Simulation summary

r²SCAN with semicore states gives an O atom (bonded to 2 In and 1 Zn at 1.91 to 2.10 Å) in amorphous phase of InGaZnO₄ (270 K/ps quench) (defect-free, melt-quenched sample 3) (remark: such values missed their lab check; a learned potential made the glass) a nuclear quadrupole coupling constant C_Q of ¹⁷O of 5.39 MHz.